First-principles data

Within DFT-PBEsol, Ruddlesden-Popper barium orthostannate ((110)-plane biaxial strain: +1.5%) (remark: without LO-TO splitting) is found to have a highest Γ-point phonon frequency of 601 cm^-1.
ordered HgS0.5Se0.5 (P3m1, #156) was studied in Stillinger-Weber (force field), where its mean atomic volume equals 26.6 Å³ per atom.
Within DFT-PBEsol, Ni9Fe2Mn (P-3m1, #164) is found to have a mean atomic volume of 10.7 Å³ per atom.
MnCoF4 (Cmm2) was studied in DFT-PBE, where its lattice parameter along the a axis equals 6.831 Å, its unit-cell parameter b equals 6.836 Å, its lattice parameter c equals 3.275 Å, its crystal density equals 4.123 g/cm^3, its mean nearest-neighbor separation equals 2.063 Å and its shortest Mn–neighbor distance in the first coordination shell equals 2.118 Å.
BaPbSn2O6 (P4/mmm) (at 10 GPa) was studied in TPSS, where its computed lowest direct band-gap energy E_dir equals 2.917 eV.
Within DFT-PBEsol, ZrAl2SrO6 (R32, #155) (using the BaAl2ZrO6 cell parameters) is found to have a mean nearest-neighbor separation of 1.991 Å and an average Sr-site bond length (12 nearest neighbors) of 2.709 Å.
LuAP (LuAlO3) (R32, #155) was studied in optB88-vdW, where its computed VBM–CBM gap equals 4.01 eV.
rock-salt VC (Fm-3m) was studied in DFT-PBEsol, where its bulk modulus B0 equals 329 GPa.
tetramanganese nitride (Mn4N) (Pm-3m, #221) was studied in DFT (r2SCAN) (remark: doubtful), where its bulk modulus B0 equals 118 GPa.
Within BLYP, ordered Cd0.8Zn0.2Se0.2S0.8 (Cm, #8) (-1.2% uniaxial strain parallel to [010]) is found to have an E(ε) − E(0) of 0.660 meV/atom and an axial stress under uniaxial loading (tensile positive) of -0.678 GPa.
Pt4LaGd (F-43m, #216) was studied in DFT-PBE, where its net magnetic moment μ equals 1.17 μ_B/atom.
Within PET-OMat-S (machine-learned potential), ordered In0.2Ga0.8As0.5Sb0.5 (Cm, #8) is found to have a lowest optical-branch frequency at the BZ center (negative for an imaginary mode) of 30.06 cm^-1.